DFT results

1. In7SnPb [P312]: PBEsol+SOC (remark: doubtful: it includes the strain energy of another functional's geometry) ΔE_mix vs. P-31m In7Sn2 and P-31m In7Pb2 1.849 meV per atom